Ga$_2$Tb (P6/mmm), (11$\bar{2}$0)-oriented surface, 8.4 Å thick film / DFT (PBEsol) / net magnetic moment μ 2.01 μB/atom
FePtCu2 (I-4m2), neutral Fe vacancy, 32-atom cell, from the pure elements / DFT (PBEsol) / defect formation energy 0.96 eV
Ti4P3 (I-43d), Se substituting for P, 1 in 12 / BLYP (remark: doubtful: it includes the strain energy of another functional's geometry) / ΔE$_{sub}$ 0.80 eV
VNbW2O10 (P4mm) / DFT (r2SCAN) / a-axis length 6.846 Å / c lattice constant 4.197 Å